1. amorphous SiO2 with 4.1×10¹⁴ OH/cm², reaction O-[C6H15Si]* + Ru(EtCp)2 → O-Ru(EtCp)* + [C6H15Si]EtCp (Ru(EtCp)2 = bis(ethylcyclopentadienyl)ruthenium) at a full inhibitor layer of (tert-butyl)(dimethylamino)dimethylsilane (bound by SiMe2(tBu)(NMe2) + H* → SiC6H15* + C2H7N; 2.1 per nm²), surface cell area 1.45 nm², p = 10 Pa: transition-state theory on rev-vdW-DF2//r²SCAN+rVV10 (remark: not checked against measurements; from a constrained structure, not a true saddle; one patch of a glass that a learned potential made; the final products' energy is unknown; the slab has a lower form; with estimated vibrations) log10(r_net / s⁻¹) per site at 150 °C, competing reactions neglected -68.7, log10(r_net / s⁻¹) per site at 250 °C, competing reactions neglected -56.2, log10(r_net / s⁻¹) per site at 350 °C, competing reactions neglected -47.7
2. clean Mo(110), reaction C2H5* → C2H4 + H* at a full inhibitor layer of iodoethane (bound by EtI → C2H5* + I*; 2.6 per nm²), 1.54 nm² supercell: RPBE//r²SCAN+rVV10 (remark: r2SCAN+rVV10 missed its lab check on layers' densities and losses) ΔE‡ 0.34 eV, ΔE_rxn to the adsorbed products 0.08 eV, ΔEr (gaseous product desorbed) 0.25 eV, desorption energy E_des of the gas-phase product 0.16 eV
3. amorphous HfO2 with 6.7×10¹⁴ OH/cm², reaction [C4H9S]* + HfCpCl3 → Cl* + [C4H9S]Hf(C5H5)Cl2 (HfCpCl3 = trichloro(cyclopentadienyl)hafnium) at a full inhibitor layer of butanethiol (bound by BuSH + OH* → C4H9S* + H2O; 3.3 per nm²), 1.19 nm² supercell: rev-vdW-DF2//r²SCAN+rVV10 (remark: not checked against measurements; one patch of a glass that a learned potential made) overall reaction energy, separated reactants to separated products 0.19 eV
4. clean Ru(0001), tris(acetylacetonato)rhodium adsorbed on a full inhibitor layer of aniline (bound by aniline → C6H6N* + ½ H2; 1.9 per nm²), 1.57 nm² supercell: transition-state theory on optB88-vdW//r²SCAN+rVV10 (remark: not checked against measurements; with estimated vibrations) Arrhenius parameter Ea of molecular desorption at 250 °C 1.06 eV, decadic logarithm of the molecular desorption rate constant in s⁻¹ at 150 °C 6.2, decadic logarithm of the molecular desorption rate constant in s⁻¹ at 250 °C 8.6, decadic logarithm of the molecular desorption rate constant in s⁻¹ at 350 °C 10.2